Computed values

## sphalerite ZnSe, P_Zn
HSE06 results
emission FWHM at 300 K for hole capture in charge state 0: 0.51 eV

## amorphous indium gallium zinc oxide (In:Ga:Zn = 4:1:1 in atomic ratio) with interstitial hydrogen
HSE06 + transition-state theory with r2SCAN prefactors results
remark: a learned potential made the glass; the activation energy is too high, to judge by measurements
sample-to-sample spread (σ) of the diffusion activation energy Ea, q = +1, over 100–400 °C: 0.20 eV

## hydroxylated monoclinic HfO2(-111), with 2.3 terminal OH and 2.3 bridging OH per nm², C atom (in C4H13HfN2; bonded to 3 H and N; one of 4 alike) of the adsorbed product of the step O-Hf(NMe2)3* → O-HfH(NMe2)2* + MeN=CH2 (earlier: Hf(NMe2)4 binds at O-H and loses NMe2 as HNMe2), coverage 0.76 per nm²
HSE06 ΔSCF on r2SCAN+rVV10 geometries results
remark: not checked against measurements; the product may have lower forms
C 1s ΔBE (ref.: C bound to 3 H and 1 N in gaseous Hf[N(CH3)2]4): -0.32 eV

## monoclinic Ga2O3, N_O–V_O center, charge-state-specific ground-state geometry
DD-r2SCAN results
remark: not checked against measurements
defect relaxation volume in charge state +2 at EF = E_VBM: 6.7 Å³
defect relaxation volume in charge state +2 at EF = E_CBM: 21.1 Å³